| Compound | Case | Functional | Remark | log10 of the adsorption rate ratio hydroxylated SiGe/SiO2 at 150 °C | log10 of the adsorption rate ratio hydroxylated SiGe/SiO2 at 250 °C | log10 of the adsorption rate ratio hydroxylated SiGe/SiO2 at 350 °C |
|---|---|---|---|---|---|---|
| Si0.5Ge0.5(100), with OH on each dimer's Si and H on its Ge, on alternate sides of the row versus amorphous SiO2 with 4.1 OH per nm² | initial uptake of Mo(CO)6 with no inhibitor, p_precursor = 10 Pa | transition-state theory on r²SCAN+rVV10 (no better than guessing on published processes) | this method missed its lab check on sticking probabilities; first steps on ideal surfaces, not a film's selectivity; one patch of a glass that a learned potential made; the slab has a lower form; this approach missed its lab check on selectivity | -3.5 | -2.8 | -2.4 |